Task: estimate the CCSD(T) (PySCF, basis: def2-TZVPD) result for the elimination of CF2 from F3Si-CF3.
Answer: barrier height 1.211 eV

Q: What does CCSD(T) at the basis limit give for the reaction of HF with F3Si-OSiH3?
A: The barrier height is 0.881 eV and the energy of products relative to reactants is -0.049 eV.

Task: estimate the ωB97M-V (PySCF) result for the elimination of COF2 from F2(H3SiO)Si-OCF3.
Answer: barrier height 1.349 eV

Task: estimate the CCSD(T) at the basis limit result for the elimination of COF2 from F3Si-OCF3.
Answer: barrier height 1.361 eV and energy of products relative to reactants -0.200 eV

Task: estimate the CCSD(T) (PySCF, basis: def2-TZVPD) result for the HF + H3Si-OCH3 reaction.
Answer: barrier height 0.724 eV

Task: estimate the ωB97M-V (Psi4, basis: jun-cc-pV(Q+d)Z) result for the elimination of SiO from H3Si-OSiF.
Answer: barrier height 1.795 eV

Task: estimate the CCSD(T) at the basis limit result for the elimination of HCOF from (H3C)3Si-OCHF2.
Answer: barrier height 1.548 eV

Q: What does CCSD(T) at the basis limit give for the reaction of HF with the H2Si unit of an H-terminated Si2O2 ring?
A: The barrier height is 0.405 eV and the energy of products relative to reactants is -1.700 eV.